{"formula": "CsNiPu2S4", "sg": "Cmcm", "xc": "r²SCAN", "resistivity–mean free path product along the worst axis [×10⁻¹⁶ Ω m²]": 238, "spin polarization P of the electric current [%]": 100}
{"formula": "Cl8In2Sr3", "sg": "C2/m, #12", "xc": "r2SCAN with spin–orbit coupling", "r²SCAN bandgap including SOC [eV]": 3.88}
{"formula": "Cl8GeMn3", "sg": "R-3m, #166", "xc": "r2SCAN+U+rVV10", "electron effective mass [m0]": 2.50}
{"formula": "InIr4Sc3", "sg": "R-3m, #166", "xc": "r²SCAN", "In 5p orbital occupancy per atom": 2.4, "centre of gravity of the occupied In 5p states with respect to the Fermi energy [eV]": -3.98}